Ir adatom on Ir(100) by transition-state theory on r2SCAN+rVV10 (remark: this method missed its lab check on barriers) => single-path hopping rate in the most favorable direction at 25 °C 2.4e-09 s⁻¹, single-path hopping rate in the most favorable direction at 100 °C 3.9e-05 s⁻¹, single-path hopping rate in the most favorable direction at 250 °C 2.4 s⁻¹, single-path hopping rate in the most favorable direction at 400 °C 1100 s⁻¹
gallium arsenide, Hf-for-Ga substitution, net charge +1 e by PBEsol (remark: from a small supercell, whose images affect the defect strongly) => d_Hf–As (4 nearest As) 2.56 Å, force constant k of the Hf–As stretch (4 nearest As atoms) 8.6 eV/Å²
dimolybdenum carbide in No. 60, vacancy-mediated Ni diffusion, substituting for Mo, with an Mo vacancy partner, cell setting a < c < b, rich conditions bounded by the elemental phases or by spontaneous vacancy formation, other compounds neglected by r²SCAN (remark: this method missed its lab check; a lower path may be missing; diffusion in real samples may be far faster) => Q with thermal equilibrium vacancies (Mo-rich limit) 4.92 eV, Q with thermal equilibrium vacancies (C-rich limit) 4.67 eV
amorphous SiO2 with 4.1 OH per nm², (1-ethyl-1,4-cyclohexadiene)(ethylbenzene)ruthenium adsorbed on a full inhibitor layer of bis(dimethylamino)dimethylsilane (bound by SiMe2(NMe2)2 + H* → SiC4H12N* + C2H7N; 2.1 per nm²), less one molecule per cell,, 1.45 nm² cell by r2SCAN+rVV10 (remark: not checked against measurements; one patch of a glass that a learned potential made; the reference layer relaxed to a lower form; the slab has a lower form) => molecular ΔE_ads (negative for binding) -1.04 eV
e + CoH(CO)4 → H + Co(CO)4+ + 2e (dissociative ionization, gas phase) by B2GP-PLYP-D3(BJ)//ωB97X-D3(BJ) (remark: not checked against measurements; the double hybrid and the other functionals disagree; a ground state's spin is unsure) => reaction threshold energy from thermochemistry at 0 K 11.60 eV
Pt2 supported on 4H-SiC(0001) with one H bonded to every surface Si atom, lowest-energy configuration found, surface reaction allowed by PBEsol (remark: the same calculation in r2SCAN+rVV10 missed its lab check; it reacts with the surface, and a lower structure may well be missing; the program warned about an electronic state) => cohesive energy per atom of the adsorbed cluster, including its bonding to the surface, vs. free atoms (positive = bound) 5.15 eV
antipolar Pbca Hf0.5Zr0.5O2 with a cation-site Ge fraction of 3.12% and an uncompensated O-site vacancy fraction of 1.56%, zero pressure, one Zr16Hf15GeO63 SQS by r²SCAN (remark: not checked against measurements) => theoretical VBM–CBM gap (counting any defect levels) 3.13 eV
low-density a-InGaZnO4 model with ρ = 5.53 g·cm⁻³, O atom (neighbours Zn at 2.02 Å (which has 4 O), In at 2.15 Å (6 O), In at 2.24 Å (6 O), In at 2.31 Å (5 O); 3.21 Å from the defect) at an O vacancy (charge +1; the missing O was bonded to 2 In and 1 Zn; nearest metals In at 2.1 Å, In at 2.1 Å, Zn at 2.7 Å, Zn at 3.6 Å and Zn at 3.7 Å) by LAK on r2SCAN geometries (remark: a learned potential made the glass; it may ionize in a larger cell; this form is never the stable one in HSE06) => atomic s spin population ρs in the PAW sphere 0.005 electrons, p-projected spin density integrated over the atomic PAW sphere 0.034 electrons
the reaction Mo((CH3)3CN)2(HN(CH3)2)N* → Mo((CH3)3CN)2N* + HN(CH3)2* on Mo/N-terminated β-Mo2N(001) by optB88-vdW//rev-vdW-DF2 (remark: the same calculation in rev-vdW-DF2 missed its lab check; the program warned about an electronic state) => activation energy from the adsorbed reactant 0.21 eV
AlN with 16.7% cation-site In doping in the layered-hexagonal (h-BN-type) phase, layers held planar, in-plane lattice fixed to that of wurtzite (0001) at +3% biaxial strain, one Al40In8N48 special quasirandom structure by HSE06 on r2SCAN+rVV10 geometries (remark: not checked against measurements) => VBM relative to the wurtzite film's VBM (anion-aligned) 0.89 eV, ΔEc (conduction-band edge minus that of the wurtzite film, anion-referenced) 0.66 eV
MoO2I on O/Mo(110) at an O precoverage of 10.7 atoms/nm², 1.12 nm² of surface per periodic cell by rev-vdW-DF2 (remark: this method missed its lab check on clean surfaces; the layer rearranges into a higher form than its reference, and a lower one may exist; a bond is so stretched that an adsorbate may be little more than its pieces; an adsorbed state may be short-lived; the layer has a lower arrangement that the search missed) => adsorption energy difference from the bare surface (positive if weaker) 2.09 eV
clean (0001) surface of ruthenium, reaction HfCp(NMe2)3 → C11H22HfN3* + H* (by C-H scission; HfCp(NMe2)3 = (cyclopentadienyl)tris(dimethylamido)hafnium) at a full inhibitor layer of N,N-dimethylaniline (bound by PhNMe2 → C8H10N* + ½ H2; 1.9 per nm²), lateral cell area 1.57 nm², under 10 Pa of gas by transition-state theory on rev-vdW-DF2//r2SCAN+rVV10 (remark: not checked against measurements; a product has no bond to the surface, and might desorb; assumes that the H is carried off; with estimated vibrations) => lg(r_net / s⁻¹) per site, competing pathways excluded, T = 150 °C -14.3, lg(r_net / s⁻¹) per site, competing pathways excluded, T = 250 °C -12.9, lg(r_net / s⁻¹) per site, competing pathways excluded, T = 350 °C -11.9